Within r²SCAN+SOC + Boltzmann transport with a constant mean free path, Rb2Hg7 (space group P-3m1) (r²SCAN geometry) (remark: not checked against measurements) is found to have a transverse orbital magnetoresistance Δρ/ρ (averaged over three axes, with field times mean free path at 100 T nm) of 2.7 %, a transverse orbital magnetoresistance Δρ/ρ (averaged over three axes, with field times mean free path at 1000 T nm) of 68 %, a longitudinal orbital magnetoresistance Δρ/ρ (averaged over three axes, with field times mean free path at 100 T nm) of 1.1 % and a longitudinal orbital magnetoresistance Δρ/ρ (averaged over three axes, with field times mean free path at 1000 T nm) of 20 %. Hf2Ga (space group I4/mcm) (r²SCAN geometry) was studied in r²SCAN+SOC + Boltzmann transport with a constant mean free path (remark: not checked against measurements), where its transverse orbital magnetoresistance Δρ/ρ (averaged over three axes, with field times mean free path at 100 T nm) equals 1.9 %, its transverse orbital magnetoresistance Δρ/ρ (averaged over three axes, with field times mean free path at 1000 T nm) equals 38 %, its longitudinal orbital magnetoresistance Δρ/ρ (averaged over three axes, with field times mean free path at 100 T nm) equals 0.88 % and its longitudinal orbital magnetoresistance Δρ/ρ (averaged over three axes, with field times mean free path at 1000 T nm) equals 17 %. Within HSE06 + Boltzmann transport with a constant mean free path, AlB2 (space group P6/mmm) (r2SCAN structure) (remark: not checked against measurements) is found to have a transverse orbital magnetoresistance Δρ/ρ (averaged over three axes, with field times mean free path at 100 T nm) of 0.20 %, a transverse orbital magnetoresistance Δρ/ρ (averaged over three axes, with field times mean free path at 1000 T nm) of 7.6 %, a longitudinal orbital magnetoresistance Δρ/ρ (averaged over three axes, with field times mean free path at 100 T nm) of 0.050 % and a longitudinal orbital magnetoresistance Δρ/ρ (averaged over three axes, with field times mean free path at 1000 T nm) of 2.5 %. Chevrel-phase YMo6Se8 (r²SCAN geometry) was studied in r²SCAN + Boltzmann transport with a constant mean free path (remark: not checked against measurements), where its transverse orbital magnetoresistance Δρ/ρ (averaged over three axes, with field times mean free path at 100 T nm) equals 1.6 %, its transverse orbital magnetoresistance Δρ/ρ (averaged over three axes, with field times mean free path at 1000 T nm) equals 42 %, its longitudinal orbital magnetoresistance Δρ/ρ (averaged over three axes, with field times mean free path at 100 T nm) equals 0.75 % and its longitudinal orbital magnetoresistance Δρ/ρ (averaged over three axes, with field times mean free path at 1000 T nm) equals 27 %. Within r²SCAN + Boltzmann transport with a constant mean free path, ScNi2In (space group Fm-3m) (r²SCAN geometry) (remark: not checked against measurements) is found to have a transverse orbital magnetoresistance Δρ/ρ (averaged over three axes, with field times mean free path at 100 T nm) of 0.82 %, a transverse orbital magnetoresistance Δρ/ρ (averaged over three axes, with field times mean free path at 1000 T nm) of 26 %, a longitudinal orbital magnetoresistance Δρ/ρ (averaged over three axes, with field times mean free path at 100 T nm) of 0.27 % and a longitudinal orbital magnetoresistance Δρ/ρ (averaged over three axes, with field times mean free path at 1000 T nm) of 7.5 %. Ta2AlC MAX phase (space group P6_3/mmc) (r²SCAN geometry) was studied in r²SCAN + Boltzmann transport with a constant mean free path (remark: not checked against measurements), where its transverse orbital magnetoresistance Δρ/ρ (averaged over three axes, with field times mean free path at 100 T nm) equals 0.79 %, its transverse orbital magnetoresistance Δρ/ρ (averaged over three axes, with field times mean free path at 1000 T nm) equals 31 %, its longitudinal orbital magnetoresistance Δρ/ρ (averaged over three axes, with field times mean free path at 100 T nm) equals 0.44 % and its longitudinal orbital magnetoresistance Δρ/ρ (averaged over three axes, with field times mean free path at 1000 T nm) equals 12 %. Ca5Pt3 (space group I4/mcm) (r²SCAN geometry) was studied in PBEsol + Boltzmann transport with a constant mean free path (remark: not checked against measurements), where its transverse orbital magnetoresistance Δρ/ρ (averaged over three axes, with field times mean free path at 100 T nm) equals 2.9 %, its transverse orbital magnetoresistance Δρ/ρ (averaged over three axes, with field times mean free path at 1000 T nm) equals 85 %, its longitudinal orbital magnetoresistance Δρ/ρ (averaged over three axes, with field times mean free path at 100 T nm) equals 1.2 % and its longitudinal orbital magnetoresistance Δρ/ρ (averaged over three axes, with field times mean free path at 1000 T nm) equals 26 %. Within r²SCAN + Boltzmann transport with a constant mean free path, WC-type ZrTe (r²SCAN geometry) (remark: not checked against measurements; its Fermi surface is small, so slight doping could change this greatly) is found to have a transverse orbital magnetoresistance Δρ/ρ (averaged over three axes, with field times mean free path at 100 T nm) of 2.8 %, a transverse orbital magnetoresistance Δρ/ρ (averaged over three axes, with field times mean free path at 1000 T nm) of 130 %, a longitudinal orbital magnetoresistance Δρ/ρ (averaged over three axes, with field times mean free path at 100 T nm) of 0.61 % and a longitudinal orbital magnetoresistance Δρ/ρ (averaged over three axes, with field times mean free path at 1000 T nm) of 6.5 %. CaNiGeH (space group P4/nmm) (r²SCAN geometry) was studied in LAK + Boltzmann transport with a constant mean free path (remark: not checked against measurements), where its transverse orbital magnetoresistance Δρ/ρ (averaged over three axes, with field times mean free path at 100 T nm) equals 0.94 %, its transverse orbital magnetoresistance Δρ/ρ (averaged over three axes, with field times mean free path at 1000 T nm) equals 46 %, its longitudinal orbital magnetoresistance Δρ/ρ (averaged over three axes, with field times mean free path at 100 T nm) equals 0.089 % and its longitudinal orbital magnetoresistance Δρ/ρ (averaged over three axes, with field times mean free path at 1000 T nm) equals 1.9 %. Within HSE06 + Boltzmann transport with a constant mean free path, Ni3N (space group P6_322) (r²SCAN geometry) (remark: not checked against measurements) is found to have a transverse orbital magnetoresistance Δρ/ρ (averaged over three axes, with field times mean free path at 100 T nm) of 0.77 %, a transverse orbital magnetoresistance Δρ/ρ (averaged over three axes, with field times mean free path at 1000 T nm) of 24 %, a longitudinal orbital magnetoresistance Δρ/ρ (averaged over three axes, with field times mean free path at 100 T nm) of 0.31 % and a longitudinal orbital magnetoresistance Δρ/ρ (averaged over three axes, with field times mean free path at 1000 T nm) of 9.4 %. Within r²SCAN+SOC + Boltzmann transport with a constant mean free path, HfP2 (space group Pnma) (r2SCAN structure, axes b < a < c) (remark: not checked against measurements) is found to have a transverse orbital magnetoresistance Δρ/ρ (averaged over three axes, with field times mean free path at 100 T nm) of 2.9 %, a transverse orbital magnetoresistance Δρ/ρ (averaged over three axes, with field times mean free path at 1000 T nm) of 95 %, a longitudinal orbital magnetoresistance Δρ/ρ (averaged over three axes, with field times mean free path at 100 T nm) of 1.2 % and a longitudinal orbital magnetoresistance Δρ/ρ (averaged over three axes, with field times mean free path at 1000 T nm) of 23 %. Within r²SCAN + Boltzmann transport with a constant mean free path, hexagonal Laves phase ReBe2 (r²SCAN geometry) (remark: not checked against measurements) is found to have a transverse orbital magnetoresistance Δρ/ρ (averaged over three axes, with field times mean free path at 100 T nm) of 1.2 %, a transverse orbital magnetoresistance Δρ/ρ (averaged over three axes, with field times mean free path at 1000 T nm) of 38 %, a longitudinal orbital magnetoresistance Δρ/ρ (averaged over three axes, with field times mean free path at 100 T nm) of 0.61 % and a longitudinal orbital magnetoresistance Δρ/ρ (averaged over three axes, with field times mean free path at 1000 T nm) of 14 %. Within r²SCAN+SOC + Boltzmann transport with a constant mean free path, Ni13In9 (space group C2/m) (r2SCAN structure, axes b < c < a) (remark: not checked against measurements) is found to have a transverse orbital magnetoresistance Δρ/ρ (averaged over three axes, with field times mean free path at 100 T nm) of 3.7 %, a transverse orbital magnetoresistance Δρ/ρ (averaged over three axes, with field times mean free path at 1000 T nm) of 76 %, a longitudinal orbital magnetoresistance Δρ/ρ (averaged over three axes, with field times mean free path at 100 T nm) of 2.0 % and a longitudinal orbital magnetoresistance Δρ/ρ (averaged over three axes, with field times mean free path at 1000 T nm) of 31 %. WNiP2 (space group P6_3/mmc) (r²SCAN geometry) was studied in PBEsol + Boltzmann transport with a constant mean free path (remark: not checked against measurements), where its transverse orbital magnetoresistance Δρ/ρ (averaged over three axes, with field times mean free path at 100 T nm) equals 1.1 %, its transverse orbital magnetoresistance Δρ/ρ (averaged over three axes, with field times mean free path at 1000 T nm) equals 56 %, its longitudinal orbital magnetoresistance Δρ/ρ (averaged over three axes, with field times mean free path at 100 T nm) equals 0.52 % and its longitudinal orbital magnetoresistance Δρ/ρ (averaged over three axes, with field times mean free path at 1000 T nm) equals 14 %. Within r²SCAN + Boltzmann transport with a constant mean free path, KIn4 (space group I4/mmm) (r2SCAN structure) (remark: not checked against measurements) is found to have a transverse orbital magnetoresistance Δρ/ρ (averaged over three axes, with field times mean free path at 100 T nm) of 3.3 %, a transverse orbital magnetoresistance Δρ/ρ (averaged over three axes, with field times mean free path at 1000 T nm) of 83 %, a longitudinal orbital magnetoresistance Δρ/ρ (averaged over three axes, with field times mean free path at 100 T nm) of 1.3 % and a longitudinal orbital magnetoresistance Δρ/ρ (averaged over three axes, with field times mean free path at 1000 T nm) of 19 %. Within LAK + Boltzmann transport with a constant mean free path, Ca5Pt2 (space group C2/c) (r2SCAN-relaxed structure, b < c < a) (remark: not checked against measurements) is found to have a transverse orbital magnetoresistance Δρ/ρ (averaged over three axes, with field times mean free path at 100 T nm) of 3.9 %, a transverse orbital magnetoresistance Δρ/ρ (averaged over three axes, with field times mean free path at 1000 T nm) of 83 %, a longitudinal orbital magnetoresistance Δρ/ρ (averaged over three axes, with field times mean free path at 100 T nm) of 2.3 % and a longitudinal orbital magnetoresistance Δρ/ρ (averaged over three axes, with field times mean free path at 1000 T nm) of 46 %.